At the HSE06 level, BaMgF4 (Cmc21) shows a formation energy per atom of -3.87 eV/atom. At the r2SCAN level, MnPd6Zr (P4/mmm) shows a V/N of 15.5 Å³ per atom. At the r2SCAN level, Ga3Ni5 (Cmmm) shows a formation energy per atom of -0.35 eV/atom. At the PBEsol level, Sb16Si7TcZn8 (I-4) shows a net magnetic moment μ of 0.00 μB/atom.